At the r2SCAN+rVV10 level, Ag₂CdGeTeSe₃ (Cm) shows a b-axis electron effective mass of 0.056 m₀, an effective mass m_n* for electrons 13° away from the a axis of 0.079 m₀ and an electron effective mass at 13° from the normal to the ab plane of 0.092 m₀.
At the r2SCAN+rVV10 level, Na₃CuBr₄ (I-42m) shows an energy separation between the two highest valence bands of 0.00 eV.
At the r²SCAN level, YNi₄P₃ (P4/mmm) shows a DOS at E_F of 0.56 per eV per atom.
At the r²SCAN level, Hf2NbMn9 (R-3m) shows a Hf-5d N(E_F) per eV per Hf atom of 0.63, a Nb-4d N(E_F) per eV per Nb atom of 1.36 and a Mn-3d N(E_F) per eV per Mn atom of 0.55.